FeCu8 (I4/mmm), (110) surface, 10.7 Å film / DFT-r2SCAN (remark: not the ground state) / DOS near E_F (about ±0.2 eV) 0.474 states/eV per atom / spin polarization near the Fermi level -42.23 % / largest atomic spin magnetic moment 3.104 μ_B
MgTiO3 (magnesium titanate) (P-1, no. 2), (010) face, 9.7 Å film / r2SCAN+D3(BJ) / IP 7.56 eV